Task: estimate the DFT-r2SCAN result for rhombohedral CaRuIr2Ga4 intermetallic [R-3m].
Answer: field gradient Vzz (Ir) -1.69 ×10²¹ V/m², field gradient's asymmetry (Ir) 0.00, quadrupole coupling size (Ir) 33.3 MHz and highest NQR line (Ir) 16.7 MHz

Task: estimate the DFT-r2SCAN result for MoPd4Pt [P2/m].
Answer: field gradient Vzz (Pt) 7.78 ×10²¹ V/m² and field gradient's asymmetry (Pt) 0.24

Q: What does DFT-r2SCAN give for tetragonal Pd4AgAu4 intermetallic [I4/mmm]?
A: The field gradient Vzz (Pd) is -0.07 ×10²¹ V/m², the field gradient's asymmetry (Pd) is 0.52, the quadrupole coupling size (Pd) is 1.19 MHz and the highest NQR line (Pd) is 0.340 MHz.

Task: estimate the DFT-r2SCAN result for tetragonal ytterbium silver gold silicide YbAgAuSi2 [I-4m2].
Answer: field gradient Vzz (Au) -7.28 ×10²¹ V/m², field gradient's asymmetry (Au) 0.00, quadrupole coupling size (Au) 96.2 MHz and highest NQR line (Au) 48.1 MHz

Task: estimate the DFT-r2SCAN result for rhombohedral barium gold gallium silicide Ba2Au6GaSi2 [R-3m].
Answer: field gradient Vzz (Au) -37.5 ×10²¹ V/m² and field gradient's asymmetry (Au) 0.21

Q: What does DFT-r2SCAN give for Y3IrPt2In3 [P-62m]?
A: The field gradient Vzz (Pt) is 31.1 ×10²¹ V/m² and the field gradient's asymmetry (Pt) is 0.00.

Task: estimate the DFT-r2SCAN result for monoclinic La4IrIn2 intermetallic [C2/m].
Answer: field gradient Vzz (Ir) 35.8 ×10²¹ V/m², field gradient's asymmetry (Ir) 0.17, quadrupole coupling size (Ir) 707 MHz and highest NQR line (Ir) 355 MHz

Q: What does DFT-r2SCAN give for trigonal dizirconium carbide [P-3m1]?
A: The field gradient Vzz (Zr) is 1.46 ×10²¹ V/m², the quadrupole coupling size (Zr) is 6.20 MHz, the highest NQR line (Zr) is 1.86 MHz and the field gradient Vzz (C) is 0.12 ×10²¹ V/m².

Task: estimate the DFT-r2SCAN result for orthorhombic Cu4Au2Al intermetallic [Cmmm].
Answer: field gradient Vzz (Au) 17.3 ×10²¹ V/m², field gradient's asymmetry (Au) 0.79, quadrupole coupling size (Au) 229 MHz and highest NQR line (Au) 126 MHz

Q: What does DFT-r2SCAN give for tetragonal NbAgAu intermetallic [P4/nmm]?
A: The field gradient Vzz (Au) is -6.39 ×10²¹ V/m², the field gradient's asymmetry (Au) is 0.00, the quadrupole coupling size (Au) is 84.5 MHz and the highest NQR line (Au) is 42.3 MHz.

Task: estimate the DFT-r2SCAN result for orthorhombic Ca2AuGa3 intermetallic [Fmmm].
Answer: field gradient Vzz (Au) 41.0 ×10²¹ V/m², field gradient's asymmetry (Au) 0.05, quadrupole coupling size (Au) 543 MHz and highest NQR line (Au) 272 MHz

Task: estimate the DFT-r2SCAN result for tetragonal CuAgAu2 intermetallic [I4/mmm].
Answer: field gradient Vzz (Au) 6.61 ×10²¹ V/m², field gradient's asymmetry (Au) 0.00, quadrupole coupling size (Au) 87.5 MHz and highest NQR line (Au) 43.7 MHz